tin lead oxide (Sn3Pb5O12) (P1) | PBEsol (remark: without LO-TO splitting) | highest zone-center phonon: 602 cm⁻¹
barium lanthanum sulfide (Ba2LaS3) (P-3m1), in the unit cell of Ca2LaS3 | r2SCAN (remark: without LO-TO splitting) | highest zone-center phonon: 313 cm⁻¹
SnO (P63mc) | rVV10 (remark: without LO-TO splitting) | highest zone-center phonon: 416 cm⁻¹
Ca-Zr-Ir compound CaZr2Ir2 (I4/mmm) | rev-vdW-DF2 (remark: without LO-TO splitting) | highest zone-center phonon: 237 cm⁻¹
lanthanum silver telluride (LaAgTe) (P4/nmm), uniaxial [100] strain of -1.5% | r2SCAN (remark: without LO-TO splitting) | highest zone-center phonon: 142 cm⁻¹
Pt5 S3 Se5 Te2 (P3m1), under 6 GPa pressure | rVV10 (remark: without LO-TO splitting) | highest zone-center phonon: 297 cm⁻¹
zirconium titanium vanadium nitride (ZrTi2VN4) (R3m) | PET-OMAD-S (machine-learned potential) (remark: without LO-TO splitting) | highest zone-center phonon: 611 cm⁻¹
Hg2 Mg2 S1 Se3 (P3m1), (10-10)-plane biaxial strain: -3% | PBEsol (remark: without LO-TO splitting) | highest zone-center phonon: 348 cm⁻¹
1T-GeI2, biaxially strained by +1.5% in the (0001) plane, cell otherwise fixed | r²SCAN+rVV10 (remark: without LO-TO splitting) | highest zone-center phonon: 169 cm⁻¹
magnesium zinc telluride (Mg5ZnTe6) (P-31m), uniaxial [0001] strain of -1% | r2SCAN (remark: without LO-TO splitting) | highest zone-center phonon: 296 cm⁻¹
YGa6AlN8 (P-42m) | r2SCAN (remark: without LO-TO splitting) | highest zone-center phonon: 745 cm⁻¹
yttrium titanium germanide (YTiGe) (P4/nmm) | HSE06 (remark: without LO-TO splitting) | highest zone-center phonon: 280 cm⁻¹
Bi1 Ca2 P2 Pb2 Sb1 Sr2 (Cm) | PBEsol (remark: without LO-TO splitting) | highest zone-center phonon: 242 cm⁻¹
ClF (P21/c), at 6 GPa | PET-OMat-S+D3(BJ) (machine-learned potential) (remark: without LO-TO splitting) | highest zone-center phonon: 645 cm⁻¹
lithium titanium nitride (Li2TiN2) (P-3m1), uniaxial [1-100] strain of +2.4% | PBEsol (remark: without LO-TO splitting) | highest zone-center phonon: 677 cm⁻¹
Br2 Ca1 O4 (Ccce) | HSE06+D3 (remark: without LO-TO splitting) | highest zone-center phonon: 790 cm⁻¹